Relaxed structures from a DFT study of these cases:
- N on O's site with added H near the interface of amorphous Al2O3 on ZnO(11-20)
- N on O's site near the interface of amorphous Al2O3 on ZnO(11-20)

They can include metastable forms and reference structures, such as a clean host or a free molecule. Learned potentials proposed many of the starting structures, and made any amorphous part.

A periodic cell (Al50HNO138Zn64, charge +1, net moment 1 μB), relaxed in HSE06:
254
Lattice="11.2082 0 0 0 10.4233 0 0 0 24.4161" pbc="T T T"
Zn 7.537 2.701 0.243
O 3.938 7.164 0.497
O 9.639 1.747 0.57
Zn 3.824 5.16 0.609
O 7.548 10.047 0.589
Zn 9.538 10.211 0.582
O 1.852 4.634 0.743
O 7.553 4.605 0.699
O 3.768 2.086 0.827
Zn 1.846 2.625 0.77
O 9.462 7.294 0.823
Zn 1.993 7.923 0.771
Zn 7.62 7.933 0.816
O 1.993 9.821 0.797
Zn 3.737 0.079 0.914
Zn 9.304 5.261 0.918
O 6.698 2.081 2.194
Zn 10.326 2.525 2.245
Zn 6.628 5.195 2.246
Zn 4.817 7.805 2.25
Zn 6.708 0.13 2.294
O 4.716 4.649 2.281
O 6.67 7.197 2.346
O 4.856 9.795 2.323
O 10.369 9.777 2.333
Zn 1.018 10.407 2.334
O 1.018 1.974 2.368
Zn 4.859 2.681 2.384
O 10.389 4.526 2.359
O 1.107 7.182 2.415
Zn 10.463 7.822 2.422
Zn 1.017 5.229 2.46
O 3.88 1.965 3.938
O 9.451 1.958 3.916
Zn 7.591 2.618 3.851
O 7.566 4.591 3.92
Zn 3.855 5.222 3.947
O 3.891 7.2 3.896
O 7.593 9.783 3.889
Zn 3.879 10.401 3.936
Zn 2.002 2.569 3.961
O 2.003 4.551 3.996
Zn 9.439 5.163 3.984
O 9.471 7.147 3.988
Zn 2.026 7.831 4.01
Zn 7.603 7.797 3.963
O 2.004 9.802 3.972
Zn 9.457 10.403 3.951
O 6.683 1.946 5.506
Zn 10.396 2.554 5.532
Zn 6.668 5.182 5.545
Zn 4.818 7.782 5.538
O 4.816 9.759 5.537
Zn 6.685 10.387 5.523
O 1.06 1.94 5.575
Zn 4.819 2.577 5.554
O 10.405 4.534 5.586
O 4.794 4.559 5.557
Zn 1.06 5.169 5.608
O 1.075 7.149 5.607
O 6.681 7.161 5.592
Zn 10.408 7.769 5.595
O 10.394 9.75 5.576
Zn 1.049 10.384 5.576
Zn 7.627 2.539 7.12
O 7.617 4.515 7.147
O 7.612 9.729 7.142
Zn 3.86 10.369 7.125
O 3.878 1.929 7.172
O 9.488 1.897 7.171
Zn 2.01 2.555 7.169
O 2.007 4.531 7.22
Zn 9.483 5.138 7.216
Zn 3.874 5.157 7.185
O 3.888 7.135 7.169
O 9.486 7.12 7.221
Zn 7.613 7.747 7.221
Zn 2.019 7.76 7.213
O 1.995 9.737 7.187
Zn 9.483 10.338 7.223
O 4.798 9.726 8.725
O 1.108 1.905 8.813
O 6.694 1.917 8.764
Zn 4.837 2.535 8.768
Zn 10.429 2.494 8.774
O 4.802 4.505 8.815
O 10.429 4.471 8.828
Zn 1.075 5.129 8.84
Zn 6.686 5.095 8.763
Zn 4.848 7.74 8.769
Zn 10.435 7.73 8.819
Zn 1.063 10.345 8.8
Zn 6.688 10.364 8.753
O 1.104 7.11 8.858
O 6.701 7.065 8.86
O 10.424 9.707 8.861
O 7.634 4.426 10.345
N 7.672 9.586 10.266
Zn 3.832 10.389 10.305
O 9.528 1.82 10.412
O 3.957 1.922 10.446
Zn 7.655 2.434 10.375
Zn 2.083 2.561 10.359
Zn 3.895 5.09 10.443
O 9.569 7.004 10.44
O 3.936 7.065 10.407
Zn 2.09 7.723 10.417
O 2.025 9.694 10.4
O 2.007 4.534 10.483
Zn 9.513 5.021 10.48
Zn 7.693 7.644 10.481
Zn 9.486 10.237 10.553
H 5.903 9.358 10.774
O 5.231 9.477 11.483
O 1.216 1.796 12.007
Zn 10.535 2.379 11.95
Zn 6.793 5.025 12.018
Zn 4.89 7.571 12.043
O 6.758 1.822 12.135
Zn 4.846 2.483 12.129
O 10.532 4.345 12.091
O 4.879 4.507 12.136
Zn 10.464 7.627 12.058
Zn 1.194 10.216 12.114
Zn 1.136 5.157 12.201
O 1.241 7.203 12.235
O 10.515 9.605 12.23
O 6.76 6.997 12.29
Zn 6.543 10.326 12.652
O 8.047 4.144 13.151
O 8.042 9.268 13.233
O 2.783 9.443 13.191
O 2.459 4.215 13.345
O 9.285 6.53 13.259
O 9.329 1.531 13.437
O 3.595 1.672 13.44
Al 2.052 2.501 13.432
O 3.772 6.786 13.436
Al 7.797 2.475 13.469
Al 7.884 7.541 13.593
Al 2.33 7.79 13.554
Al 9.701 4.83 13.662
Al 3.992 5.027 13.666
Al 9.608 9.959 13.909
Al 3.722 0.109 14.227
O 0.645 2.859 14.389
O 0.25 5.532 14.363
O 5.455 10.188 14.393
O 11.159 0.287 14.614
O 9.977 8.385 14.849
O 6.828 2.028 14.856
Al 10.431 1.967 14.855
O 4.902 4.173 14.894
O 9.556 3.688 15.074
Al 11.16 7.073 15.128
O 1.392 8.144 15.062
O 7.541 7.359 15.345
Al 6.796 0.321 15.438
Al 1.303 4.321 15.371
O 8.554 10.405 15.532
O 2.608 0.279 15.665
O 2.786 5.536 15.678
Al 1.004 9.841 15.713
Al 6.17 3.246 15.977
O 2.453 3.017 16.068
Al 3.787 4.134 16.329
O 6.864 4.888 16.271
O 4.987 7.735 16.339
Al 9.006 7.838 16.276
Al 6.337 6.566 16.442
O 10.16 1.827 16.61
O 10.32 6.69 16.625
Al 9.955 3.581 16.803
O 4.699 2.65 16.948
O 0.319 4.404 16.88
Al 3.179 1.565 16.967
Al 3.455 6.731 16.986
O 6.313 0.092 17.086
Al 9.47 0.207 17.102
O 11.143 9.763 17.205
O 7.298 2.773 17.363
O 4.541 5.367 17.502
O 1.741 6.808 17.711
O 8.749 8.822 17.69
Al 5.02 9.116 17.684
O 3.912 0.056 17.869
Al 7.424 4.604 17.938
Al 0.176 5.919 17.985
O 7.213 6.619 18.011
Al 7.029 1.292 18.248
O 9.188 4.461 18.153
O 3.878 7.879 18.419
O 2.142 1.579 18.491
O 8.677 0.755 18.619
O 2.796 4.143 18.916
Al 7.614 8.118 18.881
Al 11.11 9.036 18.861
Al 1.325 3.063 19.14
Al 4.509 4.52 19.086
O 10.694 7.315 19.12
Al 2.352 7.636 19.148
Al 2.829 0.122 19.241
O 6.264 4.188 19.247
O 6.156 9.118 19.152
O 1.637 9.229 19.304
O 10.865 2.404 19.358
O 0.392 4.758 19.4
Al 9.973 3.966 19.744
O 6.293 1.491 19.925
Al 9.693 1.278 20.092
O 10.393 9.964 20.176
O 8.649 2.792 20.298
Al 6.983 3.151 20.533
O 2.181 6.635 20.491
O 8.168 7.751 20.496
Al 5.742 10.272 20.463
Al 2.337 4.807 20.708
Al 9.806 6.973 20.65
O 3.938 10.3 20.662
O 4.198 4.746 20.818
O 1.754 3.055 20.905
O 9.482 5.246 20.899
O 6.888 4.391 21.812
O 11.043 7.664 21.755
O 6.658 9.658 21.835
Al 10.882 9.924 21.946
O 1.392 0.152 22.001
O 10.143 1.173 21.955
Al 5.302 5.085 22.129
O 5.469 6.844 22.139
Al 1.607 7.113 22.141
Al 7.108 7.79 22.113
Al 1.646 1.952 22.213
Al 3.146 10.11 22.341
O 1.834 5.295 22.382
Al 8.668 4.951 22.5
O 2.944 8.276 22.521
O 3.305 1.566 22.71
O 8.491 6.8 22.765
O 8.804 3.31 23.086
Al 10.119 2.261 23.361
Al 4.584 7.922 23.398
O 10.16 9.236 23.428
O 0.673 2.709 23.507
O 4.635 4.162 23.505
Al 10.218 7.383 23.546
O 6.125 1.569 23.621
O 10.308 5.337 23.586
O 4.523 9.806 23.565
Al 6.363 10.16 23.603
Al 4.556 2.387 23.664
Al 0.845 5.144 23.785
O 6.393 8.248 23.793
O 0.868 7.021 23.903

A periodic cell (Al50HNO138Zn64), relaxed in HSE06:
254
Lattice="11.2082 0 0 0 10.4233 0 0 0 24.4161" pbc="T T T"
Zn 7.538 2.713 0.24
O 3.942 7.174 0.491
O 9.654 1.755 0.566
Zn 3.829 5.171 0.605
O 7.558 10.06 0.566
Zn 9.548 10.22 0.576
O 1.859 4.643 0.738
O 7.556 4.623 0.68
O 3.776 2.095 0.818
Zn 1.856 2.636 0.767
O 9.47 7.304 0.817
Zn 1.997 7.932 0.767
Zn 7.627 7.943 0.804
O 1.996 9.831 0.78
Zn 3.739 0.088 0.906
Zn 9.308 5.272 0.918
O 6.71 2.093 2.169
Zn 10.338 2.531 2.244
Zn 6.636 5.204 2.238
Zn 4.826 7.814 2.249
Zn 6.716 0.14 2.272
O 10.398 4.532 2.349
O 4.724 4.656 2.271
O 6.678 7.204 2.329
O 4.865 9.804 2.305
O 10.379 9.784 2.32
Zn 1.028 10.413 2.328
O 1.03 1.979 2.358
Zn 4.87 2.69 2.377
O 1.117 7.19 2.409
Zn 10.472 7.83 2.421
Zn 1.025 5.238 2.459
Zn 7.602 2.62 3.839
O 7.606 9.783 3.846
O 3.891 1.967 3.919
O 9.461 1.959 3.903
O 7.576 4.592 3.899
Zn 3.866 5.227 3.946
O 3.9 7.204 3.885
Zn 3.888 10.404 3.929
Zn 9.468 10.402 3.947
Zn 2.014 2.573 3.958
O 2.013 4.554 3.985
Zn 9.449 5.166 3.984
O 9.482 7.148 3.978
Zn 2.037 7.834 4.012
Zn 7.613 7.799 3.953
O 2.014 9.805 3.953
O 6.692 1.943 5.477
Zn 10.406 2.548 5.53
Zn 4.829 2.572 5.548
O 4.803 4.553 5.543
Zn 6.678 5.169 5.54
Zn 4.829 7.777 5.545
O 4.825 9.753 5.514
Zn 6.692 10.383 5.487
O 1.072 1.939 5.56
O 10.417 4.529 5.572
Zn 1.072 5.166 5.609
O 1.089 7.145 5.599
O 6.689 7.145 5.562
Zn 10.421 7.767 5.596
O 10.414 9.746 5.551
Zn 1.065 10.382 5.572
O 7.646 9.7 7.048
O 3.886 1.918 7.145
Zn 7.634 2.509 7.116
O 7.632 4.488 7.123
Zn 3.877 10.357 7.128
O 9.502 1.882 7.154
Zn 2.023 2.548 7.165
O 2.018 4.525 7.21
Zn 3.89 5.149 7.19
Zn 9.493 5.125 7.213
O 3.903 7.124 7.162
O 9.503 7.106 7.209
Zn 2.036 7.749 7.219
Zn 7.623 7.729 7.201
O 2.011 9.726 7.164
Zn 9.502 10.318 7.22
O 6.704 1.87 8.734
O 4.815 9.709 8.695
Zn 6.72 10.279 8.7
O 1.117 1.895 8.793
Zn 4.85 2.488 8.763
Zn 10.439 2.478 8.766
O 4.809 4.467 8.798
O 10.442 4.458 8.813
Zn 1.089 5.118 8.843
Zn 6.692 5.054 8.751
O 6.705 7.016 8.806
Zn 4.868 7.741 8.789
Zn 10.448 7.722 8.82
O 10.464 9.696 8.835
Zn 1.106 10.331 8.802
O 1.119 7.099 8.853
N 7.715 9.591 10.211
Zn 2.103 2.528 10.347
O 7.637 4.382 10.329
O 9.54 1.824 10.399
O 3.961 1.901 10.421
Zn 7.643 2.375 10.368
Zn 3.911 5.078 10.431
O 3.944 7.04 10.394
O 9.573 6.979 10.424
Zn 2.114 7.728 10.416
Zn 7.69 7.668 10.407
O 2.056 9.693 10.393
Zn 3.953 10.315 10.387
O 2.018 4.51 10.474
Zn 9.506 5.001 10.465
Zn 9.495 10.232 10.53
H 7.026 9.84 10.905
O 5.049 9.551 11.731
Zn 10.53 2.378 11.944
O 1.209 1.8 11.997
Zn 6.797 5.03 11.991
Zn 10.455 7.625 12.038
Zn 4.904 7.686 12.019
O 6.754 1.811 12.139
Zn 4.846 2.439 12.101
O 10.531 4.348 12.085
O 4.888 4.475 12.111
Zn 1.191 10.21 12.09
Zn 1.142 5.152 12.18
O 1.23 7.188 12.226
O 10.503 9.601 12.229
O 6.769 6.988 12.269
Zn 6.422 10.29 12.742
O 8.045 4.146 13.144
O 9.293 6.546 13.281
O 8.008 9.285 13.273
O 2.658 9.455 13.26
O 9.325 1.54 13.438
O 3.586 1.675 13.44
Al 2.048 2.505 13.419
O 2.459 4.224 13.351
O 3.767 6.784 13.408
Al 7.785 2.472 13.452
Al 4.012 5.029 13.614
Al 7.867 7.547 13.576
Al 2.314 7.769 13.557
Al 9.696 4.834 13.653
Al 9.591 9.968 13.902
Al 3.7 0.099 14.206
O 0.647 2.861 14.389
O 0.243 5.527 14.363
O 5.41 10.208 14.525
O 11.138 0.293 14.621
O 6.833 2.041 14.861
Al 10.429 1.974 14.852
O 4.9 4.2 14.885
O 9.975 8.407 14.862
O 9.556 3.699 15.073
Al 11.132 7.069 15.112
O 1.377 8.113 15.083
O 7.538 7.363 15.345
Al 1.304 4.331 15.362
Al 6.794 0.343 15.473
O 8.549 0 15.556
O 2.591 0.29 15.672
O 2.768 5.55 15.701
Al 1.001 9.831 15.689
Al 6.165 3.26 15.968
O 2.451 3.032 16.071
Al 3.784 4.153 16.312
O 6.862 4.895 16.27
O 4.987 7.741 16.348
Al 8.998 7.856 16.271
Al 6.335 6.573 16.437
O 10.165 1.846 16.615
O 10.304 6.692 16.623
Al 9.956 3.598 16.794
Al 3.174 1.572 16.947
O 4.697 2.67 16.943
O 0.322 4.413 16.883
Al 3.445 6.741 16.985
O 6.332 0.103 17.127
Al 9.483 0.225 17.099
O 11.144 9.773 17.206
O 7.297 2.786 17.367
O 4.539 5.379 17.503
O 1.733 6.82 17.724
O 8.749 8.822 17.702
Al 5.022 9.127 17.677
O 3.918 0.07 17.866
Al 7.422 4.613 17.935
Al 0.171 5.93 17.975
O 7.205 6.617 18.016
O 9.187 4.468 18.155
Al 7.046 1.309 18.258
O 3.869 7.897 18.418
O 2.145 1.592 18.488
O 8.693 0.766 18.624
O 2.792 4.158 18.92
Al 7.609 8.117 18.88
Al 11.105 9.045 18.854
Al 1.326 3.074 19.129
Al 4.508 4.523 19.075
O 10.692 7.324 19.121
Al 2.348 7.651 19.149
Al 2.83 0.132 19.229
O 6.147 9.107 19.162
O 6.264 4.194 19.25
O 1.632 9.243 19.312
O 10.869 2.414 19.366
O 0.39 4.772 19.402
Al 9.974 3.975 19.741
O 6.3 1.498 19.934
Al 9.698 1.287 20.091
O 10.395 9.97 20.181
O 8.65 2.8 20.302
Al 6.984 3.159 20.533
O 2.186 6.648 20.494
O 8.168 7.752 20.497
Al 5.74 10.276 20.455
Al 9.807 6.976 20.644
Al 2.335 4.817 20.698
O 3.936 10.31 20.658
O 4.199 4.752 20.812
O 1.754 3.065 20.899
O 9.479 5.252 20.901
O 6.888 4.399 21.814
O 11.042 7.658 21.756
O 6.66 9.665 21.829
Al 10.886 9.937 21.944
O 1.393 0.165 22.005
O 10.149 1.185 21.957
Al 5.301 5.094 22.121
O 5.468 6.853 22.134
Al 1.609 7.117 22.14
Al 7.109 7.797 22.108
Al 1.648 1.965 22.207
Al 3.147 10.12 22.334
O 1.836 5.3 22.378
Al 8.665 4.959 22.503
O 2.943 8.286 22.519
O 3.306 1.578 22.705
O 8.488 6.806 22.769
O 8.804 3.315 23.085
Al 10.125 2.274 23.36
Al 4.585 7.933 23.392
O 10.167 9.241 23.422
O 0.677 2.731 23.501
O 4.636 4.172 23.499
Al 10.223 7.388 23.541
O 6.127 1.58 23.607
O 10.31 5.342 23.583
O 4.525 9.817 23.555
Al 6.366 10.171 23.59
Al 4.559 2.397 23.656
Al 0.847 5.143 23.78
O 6.392 8.257 23.787
O 0.873 7.023 23.901

A periodic cell (Al50HNO138Zn64), relaxed in HSE06:
254
Lattice="11.2082 0 0 0 10.4233 0 0 0 24.4161" pbc="T T T"
Zn 7.524 2.715 0.243
O 3.941 7.175 0.496
O 9.671 1.752 0.575
Zn 3.832 5.17 0.597
O 7.551 10.054 0.575
Zn 9.545 10.217 0.577
O 1.86 4.642 0.738
O 7.551 4.616 0.708
O 3.775 2.096 0.822
Zn 1.854 2.636 0.773
O 9.468 7.298 0.818
Zn 1.989 7.929 0.763
Zn 7.625 7.935 0.797
O 1.995 9.827 0.812
Zn 3.739 0.086 0.905
Zn 9.308 5.262 0.91
O 6.711 2.095 2.192
Zn 4.822 7.824 2.248
Zn 6.718 0.141 2.286
Zn 10.341 2.539 2.252
O 4.721 4.665 2.276
Zn 6.633 5.217 2.254
O 6.678 7.22 2.342
O 4.861 9.815 2.323
O 10.373 9.791 2.335
Zn 1.025 10.421 2.348
O 1.035 1.99 2.378
Zn 4.868 2.695 2.38
O 10.398 4.542 2.358
O 1.115 7.199 2.421
Zn 10.468 7.834 2.418
Zn 1.028 5.244 2.456
O 3.897 1.987 3.938
O 9.47 1.982 3.927
Zn 7.606 2.638 3.852
O 7.578 4.613 3.919
Zn 3.865 5.244 3.947
O 3.903 7.224 3.899
O 7.6 9.81 3.891
Zn 3.893 10.422 3.947
Zn 9.467 0.001 3.957
Zn 2.017 2.59 3.979
O 2.012 4.573 3.998
Zn 9.454 5.186 3.989
O 9.483 7.171 3.992
Zn 7.614 7.823 3.96
Zn 2.034 7.852 4.019
O 2.015 9.825 3.983
O 6.707 1.972 5.508
Zn 6.684 5.21 5.55
Zn 4.828 7.81 5.55
Zn 6.704 10.411 5.542
O 1.085 1.969 5.601
Zn 4.839 2.602 5.558
Zn 10.419 2.583 5.55
O 4.811 4.586 5.551
O 10.42 4.564 5.588
Zn 1.078 5.192 5.623
O 1.091 7.175 5.62
O 6.695 7.191 5.589
Zn 10.422 7.795 5.606
O 4.83 9.788 5.551
O 10.405 9.78 5.579
Zn 1.064 10.412 5.595
Zn 7.657 2.567 7.127
O 7.641 4.545 7.139
O 9.524 1.934 7.194
O 3.907 1.955 7.168
Zn 2.035 2.575 7.219
O 2.026 4.554 7.226
Zn 3.89 5.189 7.187
Zn 9.509 5.171 7.232
O 3.904 7.167 7.177
O 9.503 7.157 7.23
Zn 2.031 7.783 7.242
Zn 7.624 7.782 7.221
O 2.006 9.762 7.197
O 7.621 9.77 7.169
Zn 3.867 10.396 7.151
Zn 9.505 10.377 7.234
Zn 6.611 0.002 8.786
O 6.728 1.965 8.768
Zn 10.486 2.523 8.808
Zn 4.854 2.578 8.776
O 10.459 4.502 8.828
O 4.822 4.55 8.807
Zn 6.707 5.129 8.76
O 6.714 7.097 8.849
Zn 4.86 7.762 8.8
Zn 10.467 7.75 8.844
O 4.79 9.741 8.755
Zn 1.101 10.373 8.837
O 1.158 1.934 8.87
Zn 1.114 5.136 8.876
O 1.132 7.123 8.88
O 10.447 9.737 8.869
H 8.3 9.406 9.366
N 7.785 9.616 10.224
O 7.666 4.483 10.333
O 3.989 1.925 10.404
Zn 7.743 2.501 10.362
Zn 3.914 5.141 10.446
O 9.568 7.03 10.437
O 3.959 7.122 10.439
O 2.038 9.71 10.419
Zn 3.89 10.363 10.388
O 9.623 1.874 10.465
Zn 2.118 2.535 10.499
O 2.043 4.529 10.501
Zn 9.551 5.048 10.498
Zn 7.667 7.636 10.512
Zn 2.088 7.744 10.477
Zn 9.639 10.318 10.655
O 4.977 9.732 11.917
O 6.818 1.804 12.025
Zn 6.809 5.053 12.022
Zn 6.885 10.195 11.96
Zn 10.666 2.387 12.054
Zn 4.903 2.471 12.07
O 10.536 4.352 12.096
O 4.902 4.496 12.089
Zn 10.462 7.594 12.088
Zn 4.879 7.735 12.079
O 1.329 1.777 12.165
Zn 1.169 5.089 12.239
O 1.228 7.149 12.249
Zn 1.229 10.23 12.181
O 6.727 7.035 12.271
O 10.558 9.577 12.255
O 8.024 4.1 13.134
O 9.221 6.495 13.222
O 8.076 9.251 13.178
O 2.711 9.386 13.208
O 9.316 1.519 13.426
O 3.752 1.589 13.385
Al 7.767 2.419 13.424
O 2.475 4.159 13.404
O 3.759 6.762 13.411
Al 4.193 10.308 13.501
Al 4.013 5.008 13.596
Al 7.859 7.553 13.597
Al 2.301 7.745 13.592
Al 9.664 4.811 13.657
Al 2.201 2.382 13.786
Al 9.591 9.929 13.925
O 0.577 2.862 14.367
O 0.218 5.541 14.36
O 5.528 9.951 14.498
O 11.091 0.256 14.632
O 6.787 1.988 14.814
O 9.93 8.327 14.849
Al 10.396 1.942 14.858
O 4.924 4.209 14.858
O 9.528 3.7 15.088
O 1.359 8.121 15.088
Al 11.145 7.065 15.158
Al 1.285 4.34 15.3
O 7.517 7.318 15.342
Al 6.787 0.259 15.388
O 8.55 10.382 15.52
O 2.409 0.378 15.724
O 2.744 5.542 15.712
Al 0.984 9.854 15.723
O 2.524 2.981 15.77
Al 6.158 3.211 15.948
Al 3.786 4.149 16.258
O 6.864 4.849 16.257
O 4.976 7.696 16.337
Al 8.971 7.788 16.286
Al 6.306 6.517 16.435
O 10.134 1.818 16.617
O 10.301 6.647 16.645
Al 9.979 3.574 16.79
Al 3.163 1.506 16.858
O 4.652 2.683 16.935
O 0.369 4.363 16.879
Al 3.443 6.736 16.984
O 6.339 0.072 17.075
Al 9.45 0.183 17.087
O 11.087 9.731 17.215
O 7.273 2.741 17.351
O 4.546 5.366 17.474
Al 5.024 9.124 17.612
O 1.727 6.816 17.724
O 8.705 8.788 17.686
O 3.933 0.065 17.84
Al 7.423 4.562 17.914
Al 0.185 5.907 17.983
O 7.205 6.574 18.003
O 9.19 4.427 18.146
Al 7.028 1.258 18.228
O 2.157 1.611 18.439
O 3.864 7.902 18.399
O 8.678 0.735 18.621
O 2.774 4.162 18.88
Al 7.58 8.082 18.869
Al 11.097 9.036 18.864
Al 4.501 4.485 19.034
Al 1.324 3.057 19.113
O 10.689 7.313 19.127
Al 2.349 7.662 19.14
O 6.134 9.092 19.135
Al 2.832 0.142 19.182
O 6.257 4.164 19.23
O 1.627 9.255 19.3
O 10.867 2.394 19.369
O 0.384 4.755 19.405
Al 9.967 3.953 19.739
O 6.291 1.472 19.913
Al 9.685 1.268 20.081
O 10.385 9.956 20.197
O 8.644 2.78 20.304
Al 5.723 10.253 20.43
Al 6.971 3.131 20.509
O 2.179 6.652 20.482
O 8.148 7.729 20.491
Al 9.795 6.962 20.638
O 3.919 10.31 20.64
Al 2.326 4.817 20.668
O 4.191 4.737 20.776
O 1.765 3.054 20.881
O 9.468 5.235 20.895
O 6.875 4.374 21.797
O 11.027 7.628 21.763
O 6.636 9.65 21.819
O 1.384 0.167 22.02
O 10.14 1.187 21.966
Al 10.878 9.946 21.954
Al 5.286 5.079 22.093
O 5.457 6.837 22.135
Al 1.602 7.107 22.131
Al 7.096 7.783 22.099
Al 1.648 1.969 22.2
Al 3.142 10.117 22.317
O 1.833 5.29 22.361
Al 8.646 4.946 22.487
O 2.935 8.281 22.516
O 3.304 1.575 22.704
O 8.472 6.788 22.771
O 8.792 3.315 23.105
Al 10.122 2.278 23.364
Al 4.576 7.927 23.388
O 10.165 9.231 23.427
O 0.678 2.748 23.496
O 4.628 4.168 23.487
Al 10.223 7.371 23.535
O 6.122 1.573 23.619
O 10.309 5.334 23.581
O 4.515 9.813 23.555
Al 6.358 10.162 23.586
Al 4.554 2.394 23.654
Al 0.848 5.124 23.767
O 6.386 8.252 23.784
O 0.876 7.01 23.901
